r2SCAN + spin-orbit coupling predicts that C21H21ClSn [R3] has a valence-band spin-splitting energy of 3 meV and a spin splitting of the conduction band of 0.00 meV.